Simulation summary

Q: What does r2SCAN give for Sc5Ir6Sn (space group Immm)?
A: The spontaneous magnetization is 0.051 T and the spin polarization at the Fermi level is 61 %.

Task: estimate the r2SCAN+rVV10 result for K2Cd2TeSe2 (space group C2/m).
Answer: mn* at 18° to the bc-plane normal 0.17 m_e, electron effective mass along b 0.24 m_e and electron effective mass me* at 18° from c 0.33 m_e

Q: What does r2SCAN give for Ba4AuZn3 (space group Pmm2)?
A: The 11 component of the elastic stiffness tensor in Voigt notation is 32.7 GPa, the 12 component of the elastic stiffness tensor in Voigt notation is 24.8 GPa, the 13 component of the elastic stiffness tensor in Voigt notation is 17.3 GPa, the 22 component of the elastic stiffness tensor in Voigt notation is 32.0 GPa, the 23 component of the elastic stiffness tensor in Voigt notation is 19.3 GPa and the 33 component of the elastic stiffness tensor in Voigt notation is 30.1 GPa.

Q: What does r2SCAN give for Ir2NiGe (space group Fmmm)?
A: The rigidity modulus is 95.5 GPa, the modulus of elasticity is 256 GPa, the Poisson coefficient is 0.34, the crystallographic density Dx is 16.2 g/cm3, the K is 263 GPa and the A^U is 0.44.